With LAK, we obtain for the (010) surface of GeSiO4 (space group Cmmm) (12.3 Å film) an E_vac − E_CBM of 5.19 eV. Calculations on the (010) MoW2GeSi5 surface (space group Cm) (6.8 Å slab) with r²SCAN yield a work function of 4.30 eV. With GGA-PBE, we obtain for the (100) orthorhombic magnesium silicon nitride surface (space group Pna21) (5.3 Å slab) an E_vac − E_CBM of 2.54 eV. With GGA-PBEsol, we obtain for tungsten an a of 3.154 Å, a mass per unit volume of 19.45 g cm⁻³, a mean nearest-neighbor separation of 2.732 Å and an average distance from W to its 8 nearest neighbors of 2.732 Å. When it is measured, a = 3.2 Å and the density is 19.25 g/cm³ (bcc, 293 K, X-ray diffraction). With GGA-PBEsol, we obtain for the neutral oxygen vacancy (site 3 of 4) in ScYSi2O7 (space group C2) (33-atom simulation cell, with respect to the elemental phases) an E_f of 5.64 eV. Calculations on arsenic substituting for phosphorus in chalcopyrite zinc germanium phosphide (space group I-42d) (substitution level 1/16) with GGA-PBEsol yield an a of 5.446 Å, a c-axis length of 10.72 Å, an average distance from the dopant site to its 4 nearest neighbors of 2.416 Å and a ΔV_atom/V_atom of 0.777 %. Calculations on Sn3Si4Ge7 (space group R3m) with RPBE yield an enthalpy of formation of 0.10 eV per atom. Calculations on the (11-20) surface of Pb4SnS2Se3 (space group R-3m) (8.6 Å film) with GGA-PBE yield an ionization potential (IP) of 4.47 eV.